Computed values

compound; symmetry; case; method; remark; conduction band minimum below the vacuum level [eV]; experiment
CuGaSSe; P3m1; (11-20) surface, 5.9 Å film; PBE; -; 4.44; -
HfS₂; P6₃mc; two-dimensional (2D) nanosheet, number of layers: 2; HSE06; -; 4.92; -
Li₃PS₄(100) slab; I4̄2m; 11.1 Å thick layer; PW91; -; 3.15; -
GaSb(110) slab; -; 11.0 Å thick layer; LDA; -; 4.38; electron affinity = 4.06 eV (single crystal, (110) face, photoelectric threshold minus gap)
Sb₄S₃SeTe₂; -; tin substituting for antimony (SnSb) (site 3 of 4) in a sheet, substitution level 1/16; PBEsol; doubtful; 4.98; -
Ga₂Al₃P₄As(112̄0) slab; R3m; 7.9 Å thick layer; PBE; -; 4.22; -
InGaSe₂; P3̄m1; two-dimensional (2D) nanosheet, layer count 1; HSE06@PBE; doubtful; 3.95; -
Ge₂Bi₂InGaSe₈; -; two-dimensional (2D) nanosheet; r²SCAN; doubtful; 4.97; -
Pb3S2Se; P-3m1; (11-20) surface, 8.6 Å film; LDA; -; 3.72; -
c-BN(110) slab; -; 7.7 Å thick layer; PW91; -; 4.16; BN (cubic, F-43m): electron affinity = -0.3 eV
InGaAlP3; Cm; (010) surface, 3.9 Å film; PBEsol; -; 3.77; -
HfO2; P42/nmc; (100) surface, 8.9 Å film; rev-vdW-DF2; -; 2.28; HfO2 (phase not stated): electron affinity = 2.5 eV
GeBi₂Se₂Te₂; R3m; two-dimensional (2D) nanosheet, layer count 1; LDA; doubtful; 4.53; -
MgBi₂TiO₆(112̄0) slab; R3̄; 5.6 Å thick layer; PBEsol; -; 2.20; -
ZnS; -; thin film exposing the (110) face, thickness ≈ 10 Å, Se substituted for the outermost S; HSE06+D3(BJ); -; 3.06; -
C; Fd-3m; (111) surface, 6.2 Å film, hydrogen-capped; LDA; -; 1.17; -
InGaN2; P3m1; (11-20) surface, 8.4 Å film; LDA; -; 5.03; -
AlSb; F-43m; (110) surface, 10.9 Å film; PBEsol; -; 4.43; electron affinity = 3.65 eV (single crystal, (110) face, photoelectric threshold minus gap)
Cd₂SSe(112̄0) slab; P3m1; 6.3 Å thick layer; HSE06@PBE; -; 3.85; -
PbS; -; sheet; WC; -; 2.88; -
GeTiO₄(100) slab; Cmmm; 13.0 Å thick layer; LDA; -; 6.49; -
Mg₂SSe(112̄0) slab; P3m1; 10.4 Å thick layer; r2SCAN+D3(BJ); -; 2.97; -
Ge₂CO₂; I4̄m2; two-dimensional (2D) nanosheet, number of layers: 2; SCAN; -; 5.73; -
Cd5S3Se2; R3m; (11-20) surface, 8.5 Å film; PBE; -; 4.36; -